First-principles data

We ran r²SCAN+U on the orthorhombic perovskite NaNiF3(010) surface (terminated by F over Ni, from the bulk band edges) and found that its electron affinity χ is 2.19 eV. We ran HSE06 on the O8 Si1 Zr3(001) surface [I-42m, No. 121] (terminated by 2 O over ZrSi, from the bulk band edges) and found that its electron affinity χ is 3.00 eV. We ran HSE06 on the Ca1 O12 Pt2 Sr7(10-11) surface [R32, No. 155] (terminated by O over 2 Sr, from the bulk band edges) and found that its electron affinity χ is -0.33 eV. When the Ba1 O12 Sr3 Ti4(110) surface [I4mm, No. 107] (terminated by half a plane of O over BaSrTi2O2, from the bulk band edges) is calculated with HSE06, the electron affinity χ is 3.49 eV. When the Ir1 O6 Pt1 Sr2(110) surface [C2/m, No. 12] (terminated by Pt over O, from the bulk band edges) is calculated with r2SCAN, the electron affinity χ is 4.41 eV. When the (10-2) surface of SbAs3Se6 [P21/m] (ending in Se over Sb, from the bulk band edges) is calculated with r²SCAN+rVV10, the electron affinity χ is 4.48 eV. When the Cu2 Mn3 Ni1 O8(01-12) surface [R-3m, No. 166] (terminated by 2 O over NiMn, from the bulk band edges) is calculated with r2SCAN, the electron affinity χ is 5.00 eV. When the Ag2 O3 Te1(011) surface [P21/c, No. 14] (terminated by O over Te, from the bulk band edges) is calculated with r2SCAN, the electron affinity χ is 3.03 eV. We ran HSE06 on the (021) surface of GdBiO4 [C2/c] (ending in half a plane of O over O, half a plane of O and O, from the bulk band edges) and found that its electron affinity χ is 5.17 eV. When the (210) surface of Ca6HfO8 [Fm-3m] (ending in O over Ca2HfO2, from the bulk band edges) is calculated with r2SCAN, the electron affinity χ is 0.69 eV. We ran r²SCAN+rVV10 on the cubic K3Sb(110) surface [Fm-3m, No. 225] (terminated by K3Sb over K3Sb, from the bulk band edges) and found that its electron affinity χ is 1.75 eV. In experiments on K3Sb (cubic, Fm-3m), the electron affinity is 0.9 eV (p-type). We ran r2SCAN on the Ga2 O4 Sr1(100) surface [P21/c, No. 14] (terminated by half a plane of O over half a plane of Sr, half a plane of O and O, from the bulk band edges) and found that its electron affinity χ is 2.14 eV. We ran r2SCAN on the (120) surface of Nb9VO25 [I-4] (ending in O over O, O and O, from the bulk band edges) and found that its electron affinity χ is 5.43 eV. We ran r2SCAN on the (411) surface of Sr2YCu2GaO7 [Ima2] (ending in O over O (out of Cu2O5) and Sr, from the bulk band edges) and found that its electron affinity χ is 4.02 eV. We ran HSE06 on the O25 Ta9 V1(100) surface [I-4, No. 82] (terminated by half a plane of O over TaO2, from the bulk band edges) and found that its electron affinity χ is 4.36 eV. When the (10-1) surface of CuSnF6 [P-1] (ending in half a plane of F over 2 F and CuSn, from the bulk band edges) is calculated with HSE06, the electron affinity χ is 5.44 eV. We ran r2SCAN on the Au1 Cr4 In1 S8(311) surface [F-43m, No. 216] (terminated by half a plane of S over S, S and In, from the bulk band edges) and found that its electron affinity χ is 5.02 eV. We ran HSE06 on the ordered MgSe0.8S0.2(105) surface [Immm, No. 71] (terminated by Mg5Se4S over Mg5Se4S, from the bulk band edges) and found that its electron affinity χ is 2.77 eV. When the F3 Ni1(01-12) surface [R-3, No. 148] (terminated by F over 2 F, from the bulk band edges) is calculated with HSE06, the electron affinity χ is 7.96 eV. We ran HSE06 on the (10-11) surface of In2S3 [R-3c] (ending in S over In, from the bulk band edges) and found that its electron affinity χ is 5.81 eV. When the Co1 O6 Pt3(021) surface [Cmmm, No. 65] (terminated by 2 O over O, from the bulk band edges) is calculated with r²SCAN+U, the electron affinity χ is 5.10 eV. When the Ca1 Fe2 O4(101) surface [Pnma, No. 62] (terminated by O (out of FeO) over O, Fe (out of FeO) and Ca, from the bulk band edges) is calculated with r²SCAN+U, the electron affinity χ is 4.68 eV. When the Cr2 Mo1 O9 Sr3(01-11) surface [P-3m1, No. 164] (terminated by Sr3O3 over Cr2MoO6, from the bulk band edges) is calculated with r²SCAN+U, the electron affinity χ is 1.77 eV. We ran HSE06 on the Cd2 P4 Si1 Sn1(110) surface [I-4, No. 82] (terminated by P over CdSn, from the bulk band edges) and found that its electron affinity χ is 3.71 eV.